crystal & symmetry & system & theory & remark & result \\
\hline
free-standing slab model of the anatase (I41/amd) TiO$_{2}$ (001) surface containing 4 cation layers & - & pristine surface & r²SCAN on r²SCAN+rVV10 geometries & not checked against measurements & surface energy γ (mean of both faces) 1.2 J m⁻²; magnitude of the vacuum-level offset between the two faces 0.00 eV \\
4H-SiC & #186 & B$_{C}$, at the 2a Wyckoff position with 4 Si nearest neighbours, average distance 1.89 Å & r²SCAN with HSE06 band edges & a further charge may be stable; this method missed its lab check & highest thermodynamically stable charge state 0.00 e; minimum stable charge q$_{min}$ -1 e \\